First-principles data

compound, space group, functional, remark, share of the crystal's semilocal gap that the face keeps [%]
Ag2GeS3, Cmc21, derived from a search for surface states (r2SCAN+rVV10), -, 100
Ag3PbP7, P21/m, derived from a search for surface states (r2SCAN), "may differ on a face or cut of like energy; a narrow gap among heavy atoms, without spin-orbit coupling", 19